Ni2CuGa (P4/mmm) | r2SCAN meta-GGA | Ga 4p PDOS per atom integrated over occupied states: 2.5 | band center ε_4p − EF of occupied Ga states: -4.36 eV
BaTcO4Cl (C2/m) | r2SCAN meta-GGA | Ba 5p PDOS per atom integrated over occupied states: 5.9 | occupied Ba 5p band center relative to the valence band maximum: -10.79 eV | Tc 4d PDOS per atom integrated over occupied states: 4.2 | occupied Tc 4d band center relative to the valence band maximum: -5.74 eV | O 2p PDOS per atom integrated over occupied states: 4.7 | occupied O 2p band center relative to the valence band maximum: -3.41 eV
CuGe2Se4 (P-42m) | r2SCAN+rVV10 | band center ε_4p − EF of occupied Se states: -4.08 eV
Li2AcPuO6 (R-3) | r2SCAN+U | computed minimum direct band gap: 2.36 eV | computed energy gap including spin-orbit interaction: 1.87 eV
Ti-Co-Zn compound TiCoZn (Cmcm) | r2SCAN meta-GGA | B0: 142 GPa
Ag3B6O10I (Pnma) | r2SCAN shifted to the HSE06 gap | refractive index extrapolated to infinite wavelength: 1.78 | optical dielectric constant: 3.16 | real refractive index (589 nm): 1.81 | birefringence in the long-wavelength limit: 0.035 | Δn(589 nm): 0.042 | V-number: 36
zirconium silver boride ZrAgB (Cmcm) | r2SCAN meta-GGA (remark: metallic, and in good metals electrons carry most of the heat) | K/μ: 1.63 | longitudinal elastic wave velocity (vl): 5.95 km/s | transverse speed of sound: 3.46 km/s | average elastic wave velocity vm: 3.84 km/s | Debye temperature θD: 469 K | lower limit of lattice thermal conductivity: 1.2 W m⁻¹ K⁻¹
SnAt2 (P6_3mc) | r2SCAN+rVV10 | electron effective mass in the ab plane: 0.18 m_0 | electron effective mass along c: 0.42 m_0
Mn-Ir-Ga compound Mn2IrGa (P4/mmm) | r2SCAN meta-GGA | L*: 77 | color coordinate a*: 1 | b*: 2 | C* (CIELAB color): 2
Na2MnInSe4 (P2/m) | HSE06 hybrid DFT | computed single-spin-channel band gap: 1.65 eV
Cu3ZrSe4 (P-43m) | r2SCAN meta-GGA | L*: 50 | color coordinate a*: 0.00 | b*: -14 | C* (CIELAB color): 14
cesium sodium americium bromide Cs2NaAmBr6 (Fm-3m) | r2SCAN+rVV10 | mean Bader effective charge QB of Cs: 0.88 e | mean Bader effective charge QB of Na: 0.87 e | mean Bader effective charge QB of Am: 1.87 e | mean Bader effective charge QB of Br: -0.75 e
Cr-Co-Al compound CrCoAl5 (P4/mmm) | r2SCAN meta-GGA | imaginary part of the interband dielectric function at 0.5 eV: 30 | imaginary part of the interband dielectric function at 0.75 eV: 27 | imaginary part of the interband dielectric function at 1 eV: 23 | imaginary part of the interband dielectric function at 1.25 eV: 21 | imaginary part of the interband dielectric function at 1.5 eV: 21 | imaginary part of the interband dielectric function at 2 eV: 17
CaMn2(PO4)2 (C2/c) | r2SCAN+U | me*: 0.60 m_0
HfPtSi (Pnma) | r2SCAN meta-GGA | main component Vzz of the EFG tensor at Hf: -9.29 ×10²¹ V/m² | EFG asymmetry parameter η at the Hf site: 0.01 | modulus of the hafnium nuclear quadrupole coupling e²Qq/h: 757 MHz | highest Hf NQR frequency: 162 MHz | main component Vzz of the EFG tensor at Si: 1.89 ×10²¹ V/m² | EFG asymmetry parameter η at the Si site: 0.06
calcium zinc germanide CaZn2Ge2 (C2/m) | r2SCAN meta-GGA | bare intraband plasma frequency ħω_p: 1.85 eV | unscreened plasma energy (minimum over polarisation directions): 1.68 eV | energy of the lowest-lying plasmon: 14.33 eV | solar absorptance αs (opaque): 45 % | luminous transmittance of a 10 nm thick film: 16 % | width of the hyperbolic frequency range: 0.00 eV